formula	symmetry	theory	lowest zone-center optical phonon frequency (negative if imaginary) [cm-1]
trigonal potassium sodium copper telluride (KNaCu$_{2}$Te$_{2}$)	No. 164	MACE-MPA-0 (machine-learned potential)	33.20
orthorhombic Co-Al compound Co$_{5}$Al	No. 65	EAM (force field)	161.2